{"formula": "Ni2Ga2Ge", "sg": "P-3m1", "xc": "GGA-PBEsol", "formation energy from the elements [eV atom⁻¹]": -0.37}
{"formula": "Sr₃Ti₃O₈", "sg": "P4/mmm, #123", "xc": "r²SCAN", "formation energy from the elements [eV atom⁻¹]": -3.29}
{"formula": "Ca₂AuN", "sg": "Cmcm, #63", "xc": "r²SCAN", "formation energy from the elements [eV atom⁻¹]": -0.93}
{"formula": "Lu2Mn12P7", "sg": "P-6", "xc": "r²SCAN", "formation energy from the elements [eV atom⁻¹]": -0.75}
{"formula": "Y4MgN3", "sg": "P63/mmc", "xc": "r²SCAN", "formation energy from the elements [eV atom⁻¹]": -1.45}
{"formula": "Sc₁₆CrGe₁₅O₅₆", "sg": "R-3m, #166", "xc": "r²SCAN", "formation energy from the elements [eV atom⁻¹]": -2.78}
{"formula": "Na₃InO₃", "sg": "P-1, #2", "xc": "r²SCAN", "formation energy from the elements [eV atom⁻¹]": -1.60}
{"formula": "La₂OSeF₂", "sg": "R-3m, #166", "xc": "r²SCAN", "formation energy from the elements [eV atom⁻¹]": -3.77}
{"formula": "V₅₄N", "sg": "P4/mmm, #123", "case": "no spin", "xc": "r²SCAN", "formation energy from the elements [eV atom⁻¹]": -0.06}
{"formula": "LaIn₇Al₂₄P₃₂", "sg": "P-43m, #215", "xc": "r2SCANh", "formation energy from the elements [eV atom⁻¹]": -0.67}
{"formula": "AlRuO₄", "sg": "I4₁md, #109", "xc": "r²SCAN", "formation energy from the elements [eV atom⁻¹]": -1.99}
{"formula": "Ti6C", "sg": "P-31m", "xc": "r²SCAN", "formation energy from the elements [eV atom⁻¹]": -0.25}
{"formula": "Pd4GeSi", "sg": "Pnma", "xc": "r²SCAN", "formation energy from the elements [eV atom⁻¹]": -0.62}
{"formula": "FeCo₄Ni₇", "sg": "P4/mmm, #123", "xc": "r²SCAN", "formation energy from the elements [eV atom⁻¹]": -0.04}
{"formula": "BaMn3O6", "sg": "C2/m", "xc": "r2SCAN+U", "formation energy from the elements [eV atom⁻¹]": -2.22}
{"formula": "Ta11Ir4", "sg": "P42/mnm", "xc": "GGA-PBEsol", "formation energy from the elements [eV atom⁻¹]": -0.46}